At the r2SCAN+U level, Ca2CoO6Te in P21/c shows a magnetization M of 0.00 Bohr magnetons per atom.

According to r2SCAN, Hf2Ir3Ni2Os in Cmmm has a magnetization M of 0.00 Bohr magnetons per atom.